Computed values

Task: estimate the r2SCAN+rVV10 result for the reaction Zr-O + H2O → Zr-OH + H-O of one molecule with one Zr-O bond in ZrO$_{2}$ (amorphous) (at the transition state for one representative 2.02 Å Zr–O bond, attacked Zr coordinated by 7 O, leaving O by 3 Zr at 107° and 145° to that bond) (remark: a learned potential made the glass; other bonds change too; the attacked bond doesn't fully break).
Answer: interatomic distance from the attacked Zr center to the leaving-group O 2.09 angstrom, distance between the attacked Zr and the O of the molecule 2.93 angstrom, internuclear distance r from the transferred H to the O of the attacking molecule 2.11 angstrom and distance d(O–H) between the leaving and transferred atoms 0.98 angstrom